Computed values

| compound | system | theory | remark | nuclear quadrupole coupling constant C_Q of ¹⁷O [MHz] |
|---|---|---|---|---|
| a-InGaZnO4 cooled at a rate of 270 × 10¹² K/s | O atom (bonded to 1 In, 1 Ga and 1 Zn; 3.34 Å from the defect) at an O vacancy (charge 0; the missing O was bonded to 2 In and 1 Ga; nearest metals Ga at 1.7 Å, In at 2.0 Å, In at 2.5 Å, Zn at 2.9 Å and In at 3.0 Å) | HSE06 on r2SCAN geometries | such values missed their lab check; a learned potential made the glass | 4.40 |